Al2SrO4 [P63], ion: Ag, by: interstitial, directions: 1 / a learned potential (on structures that it relaxed and DFT didn't) / Em (Ag_i, lowest-barrier path, MLIP): 1.57 eV